With r²SCAN, we obtain for MgHfIrRh (space group F-43m) an intrinsic resistivity at 300 K of 9.1 micro-ohm cm. Calculations on SrAu3Zn2 (space group P6/mmm) with PBEsol yield an intrinsic resistivity at 300 K of 14.0 micro-ohm cm. Calculations on Li5Zn4 (space group P-3m1) with PBEsol yield an intrinsic resistivity at 300 K of 11.1 micro-ohm cm. With r²SCAN, we obtain for Ti3TaZn2 (space group P-3m1) (remark: doubtful) an intrinsic resistivity at 300 K of 117.4 micro-ohm cm. With PBEsol, we obtain for YAuAl2 (space group Cmcm) an intrinsic resistivity at 300 K of 21.1 micro-ohm cm. With r²SCAN, we obtain for LaNiCuZn (space group R3m) (same cell size and shape as YNiCuZn) an intrinsic resistivity at 300 K of 26.9 micro-ohm cm. Calculations on ZrCu3S4 (space group P-43m) with r²SCAN (remark: doubtful) yield an intrinsic resistivity at 300 K of 152.5 micro-ohm cm. Calculations on LaC (space group I4/mmm) with r²SCAN (remark: doubtful: the result may have an error that comes from the set-up or the analysis) yield an intrinsic resistivity at 300 K of 30.6 micro-ohm cm. Calculations on ZnNiSb (space group F-43m) with r²SCAN yield an intrinsic resistivity at 300 K of 7.7 micro-ohm cm. Calculations on PtAuNi2Si2 (space group P3m1) with PBEsol yield an intrinsic resistivity at 300 K of 15.0 micro-ohm cm. With PBEsol, we obtain for NbZr3Ga2 (space group Fmm2) an intrinsic resistivity at 300 K of 38.8 micro-ohm cm. Calculations on YNiAl5 (space group P4/mmm) with r²SCAN yield an intrinsic resistivity at 300 K of 11.2 micro-ohm cm.